DFT results

C atom in an interstitial position near the boundary between nitrided SiO2 and 4H-SiC polar faces, 5.6 Å into the amorphous SiO2 from interface 1, the Si face, (0001), of 4H-SiC against nitrided SiO2, bonded to 1 O + 1 Si at charge +2, bonded to 1 O + 2 Si at charge -1; TASK (remark: one site in one model; includes a wider rearrangement of the stack; not converged with the cell's size; the same calculation in HSE06 missed its lab check); Hubbard U of the defect level, U_eff, with q = +1 as the middle charge state 0.69 eV